Computed values

tetragonal Cl2CoO2Sr2 (I4/mmm, no. 139), Al(Co), 1 in 5
functional: HSE12
spin polarization near the Fermi level: -99.99 %
net magnetic moment of the simulation cell (spin only): 11 μ_B
maximum site-projected spin moment: 2.480 μ_B

CoAl5 (P-3m1), (11-20) surface, 8.4 Å film
functional: HSE
spin polarization near the Fermi level: 7.30 %
maximum site-projected spin moment: 1.764 μ_B

tetragonal CrRh2Sn (I4/mmm, no. 139), neutral V(Sn), 32-atom cell
functional: GGA-PBEsol
spin polarization near the Fermi level: -5.49 %
net magnetic moment of the simulation cell (spin only): 0.709 μ_B
maximum site-projected spin moment: 2.671 μ_B

(010) monoclinic CoCu3 surface (C2/m, no. 12), 4.9 Å film
functional: GGA-PBEsol
remark: doubtful
spin polarization near the Fermi level: -55.37 %